Compound	System	Functional	Remark	Decadic logarithm of the uptake rate ratio r(Mo(110))/r(SiO2) at 150 °C	Decadic logarithm of the uptake rate ratio r(Mo(110))/r(SiO2) at 250 °C	Decadic logarithm of the uptake rate ratio r(Mo(110))/r(SiO2) at 350 °C
Mo(110) (clean) vs. a-SiO2 (4.1 OH nm⁻²)	initial uptake of dimethylbis(methylcyclopentadienyl)hafnium with no inhibitor, P_prec = 10 Pa	transition-state theory on optB88-vdW//r²SCAN+rVV10 (no better than guessing on published processes)	r2SCAN+rVV10 missed its lab check on sticking probabilities; first steps on ideal surfaces, not a film's selectivity; one patch of a glass that a learned potential made; the slab has a lower form; this approach missed its lab check on selectivity; uptake on Mo(110) may be too high	0.0	0.1	0.4